Calculated properties

## scheelite hafnium germanate, neutral Hf on the Ge site, 24 atoms/cell
DFT (PBE) results
mean outward relaxation of the nearest neighbours around the defect: 0.176 Å
maximum change in position of a host atom: 0.180 Å

## GaAl3O6 (Cm), neutral O vacancy (site 1 of 6), 30-atom cell
DFT (PBE) results
mean outward relaxation of the nearest neighbours around the defect: -0.065 Å
maximum change in position of a host atom: 0.437 Å